{"formula": "Σ7(321)[-111] symmetric tilt GB of CsCl-type NiAl with Si replacing Al", "case": "segregant areal density 3.26 nm^-2", "xc": "r2SCAN + Landauer transport", "remark": "this method missed its lab check on pure metals' clean boundaries; may not be converged", "solute-induced increase in specific grain boundary resistance [fΩ m²]": 0.073, "specific resistance [fΩ m²]": 0.812, "average probability of electron reflection [%]": 46.0, "Landauer conductance per unit cross-sectional area [×10¹⁵ S/m²]": 0.5658}
{"formula": "O at the (11-21)[1-100] symmetric tilt grain boundary in hcp Ru", "case": "interstitial, 1.19 solute atoms per nm²", "xc": "r2SCAN + Landauer transport", "remark": "this method missed its lab check on pure metals' clean boundaries; may not be converged", "solute-induced increase in specific grain boundary resistance [fΩ m²]": 0.11, "specific resistance [fΩ m²]": 0.506, "average probability of electron reflection [%]": 44.2, "Landauer conductance per unit cross-sectional area [×10¹⁵ S/m²]": 0.8738}
{"formula": "RuAl (CsCl structure) Σ3 (111)[1-10] STGB containing Ru substituted for Al", "case": "segregant areal density 3.24 nm^-2", "xc": "LAK + Landauer transport", "remark": "the same calculation in r2SCAN missed its lab check on pure metals' clean boundaries; may not be converged", "solute-induced increase in specific grain boundary resistance [fΩ m²]": -0.27, "specific resistance [fΩ m²]": 1.26, "average probability of electron reflection [%]": 63.6, "Landauer conductance per unit cross-sectional area [×10¹⁵ S/m²]": 0.5059}
{"formula": "Si substituting for Co at the Σ3 (112)[1-10] symmetric tilt grain boundary in fluorite CoSi2", "case": "2.89 solute atoms per nm²", "xc": "PBEsol + Landauer transport", "remark": "the same calculation in r2SCAN missed its lab check on pure metals' clean boundaries; the solute changed the boundary's structure; may not be converged", "solute-induced increase in specific grain boundary resistance [fΩ m²]": 0.12, "specific resistance [fΩ m²]": 1.72, "average probability of electron reflection [%]": 58.5, "Landauer conductance per unit cross-sectional area [×10¹⁵ S/m²]": 0.3393}